Computed values

[r²SCAN, on the structure from r²SCAN, of the electrons alone, at long wavelengths] Na2S [Pnma]: n (r²SCAN) = 1.879, Δn (r2SCAN) = 0.010